Simulation summary

r²SCAN predicts that AsCsO6W in Ima2 has a V_zz(As) of -3.78 ×10²¹ V/m², an electric field gradient asymmetry η at the arsenic nucleus of 0.31, a magnitude of the As quadrupole coupling constant of 28.4 MHz and a frequency of the uppermost As NQR line of 14.4 MHz.